First-principles data

formula; symmetry; system; functional; remark; result
Pd3Au4Cu; C2/m; (010) surface, 6.0 Å film; r2SCAN+SOC; doubtful; density of states within about 0.2 eV of the Fermi energy 0.691 states/eV per atom
Mg₂LaZn₂; -; (100) surface slab, approximately 9 Å thick, indexed in the ordered unit cell, with Ce on the outermost La sites; r2SCAN meta-GGA; doubtful: the cell isn't fully relaxed; "density of states within about 0.2 eV of the Fermi energy 0.811 states/eV per atom; spin polarization near E_F 27.54 %; highest spin moment of any atom 1.198 μB"
LaO3; Cmcm; -; r2SCAN+SOC; -; density of states within about 0.2 eV of the Fermi energy 0.158 states/eV per atom
orthorhombic Zr₂VCN₂(010) surface; No. 44; 6.7 Å thick film; DFT (PBEsol); -; "density of states within about 0.2 eV of the Fermi energy 0.313 states/eV per atom; spin polarization near E_F 12.80 %; highest spin moment of any atom 0.759 μB"
Ni₂Si; -; (100) surface slab, t ≈ 8 Å, outermost Ni atoms replaced with Pd; r2SCAN meta-GGA; -; density of states within about 0.2 eV of the Fermi energy 0.348 states/eV per atom
tetragonal CaPd₄Sn₂(101) surface; No. 140; 11.6 Å thick film; r2SCAN meta-GGA; -; density of states within about 0.2 eV of the Fermi energy 0.420 states/eV per atom
orthorhombic MoRuAl₄(010) surface; No. 65; 16.9 Å thick film; LDA (VWN); -; density of states within about 0.2 eV of the Fermi energy 0.635 states/eV per atom
monoclinic YC(010) surface; No. 12; 8.7 Å thick film; DFT (PBEsol); -; density of states within about 0.2 eV of the Fermi energy 0.773 states/eV per atom
monoclinic ZrTaC₂(010) surface; No. 12; 8.0 Å thick film; r2SCAN meta-GGA; -; density of states within about 0.2 eV of the Fermi energy 0.334 states/eV per atom
rhombohedral FeRh₄Si₂(0001) surface; No. 166; 6.6 Å thick film; SOGGA; -; "density of states within about 0.2 eV of the Fermi energy 0.828 states/eV per atom; spin polarization near E_F -30.01 %; highest spin moment of any atom 3.030 μB"
monoclinic TaW₂S₄Se₂; No. 8; 2D sheet, 1 monolayer; r2SCAN meta-GGA; -; density of states within about 0.2 eV of the Fermi energy 0.324 states/eV per atom
orthorhombic La₃Ni₂Si₃(001) surface; No. 63; 7.6 Å thick film; r2SCAN+rVV10; -; density of states within about 0.2 eV of the Fermi energy 1.245 states/eV per atom
hexagonal V₄C₂PS; No. 187; -; HSE06 hybrid DFT; -; density of states within about 0.2 eV of the Fermi energy 0.399 states/eV per atom
Ti3Ru; Immm; -; SG4; -; "density of states within about 0.2 eV of the Fermi energy 1.115 states/eV per atom; mean Fermi velocity ⟨v_F⟩ 2.602 10⁵ m/s"
monoclinic ordered PtS₀.₅Se₀.₇₅Te₀.₇₅; No. 8; 2D sheet, 2L; DFT-LDA; -; density of states within about 0.2 eV of the Fermi energy 0.293 states/eV per atom
hexagonal PtAu₃(11-20) surface; No. 187; 7.0 Å thick film; DFT (PBEsol); doubtful; density of states within about 0.2 eV of the Fermi energy 0.494 states/eV per atom
hexagonal Nb₄CuGaC₂(11-20) surface; No. 187; 6.2 Å thick film; HSE12s; -; density of states within about 0.2 eV of the Fermi energy 0.475 states/eV per atom
orthorhombic Mg₂YNi; No. 63; -; DFT-LDA; -; density of states within about 0.2 eV of the Fermi energy 0.634 states/eV per atom
ZrWSi; -; (001) surface slab, approximately 8 Å thick, indexed in the ordered unit cell, with Ti on the outermost Zr sites; DFT (PBEsol); -; density of states within about 0.2 eV of the Fermi energy 0.687 states/eV per atom
rhombohedral KTiS₂(11-20) surface; No. 160; 5.3 Å thick film; DFT (PBEsol); -; density of states within about 0.2 eV of the Fermi energy 0.456 states/eV per atom
hexagonal Ti₃Ni₃GeSi₂(10-10) surface; No. 189; 5.3 Å thick film; DFT-LDA; -; density of states within about 0.2 eV of the Fermi energy 1.176 states/eV per atom
Pd3Au3Cu2; Immm; -; DFT (PBEsol); -; "density of states within about 0.2 eV of the Fermi energy 0.360 states/eV per atom; arithmetic mean of the Voigt and Reuss shear moduli 55.73 GPa; E_Hill 152.0 GPa; isotropic Poisson ratio (VRH) 0.363; polycrystalline longitudinal elastic wave velocity v_l 4.200 km s⁻¹; transverse sound velocity v_t of the polycrystalline aggregate 1.946 km s⁻¹"
Ti2VC3; I4/mmm; (100) surface, 6.0 Å film; HSE06 hybrid DFT; -; density of states within about 0.2 eV of the Fermi energy 0.384 states/eV per atom
PtCu2; P-3m1; -; HSE06 hybrid DFT; -; density of states within about 0.2 eV of the Fermi energy 0.267 states/eV per atom